Computed values

compound & symmetry & case & theory & result & measured \\
\hline
rhombohedral Ni & R-3m & - & DFT-HSE06 & electronic density of states near the Fermi level (within about 0.2 eV) 0.313 states/eV per atom; spin polarisation near the Fermi level -33.13 %; maximum local spin moment 1.040 μB & Ni (fcc, Fm-3m): ordered moment = 0.6 μB (for Ni, 0 K, neutron diffraction) \\
cubic Ga4PBi3 & P-43m & - & DFT (LDA) & mean atomic volume 28 Å3/atom & - \\
orthorhombic Pb3ZnSe2Te2 & Pmm2 & lattice parameters set to Hg3ZnSe2Te2 values & DFT-PBEsol & electronic density of states near the Fermi level (within about 0.2 eV) 0.453 states/eV per atom & - \\
orthorhombic CaMgO2 & Pmmn & - & RPA@r2SCAN & formation energy -3.1 eV/atom & - \\
monoclinic C2Cl3N & P21/c & pressurized to 1.5 GPa & r2SCAN+D3(BJ) & mean atomic volume 18 Å3/atom & - \\
Nb2MoReSe8 & P3m1 & -3% biaxial strain in the (0001) plane, other dimensions held & DFT-HSE06 & calculated energy band gap 0.0 eV & - \\
rhombohedral Li7TaO6 & R3 & (10-10)-plane biaxial strain: +0.5% & DFT-r2SCAN & mean atomic volume 9 Å3/atom & - \\
tetragonal W2Mn4GeSi & P4/mmm & - & PET-OMat-S (machine-learned potential) & formation energy -0.2 eV/atom & - \\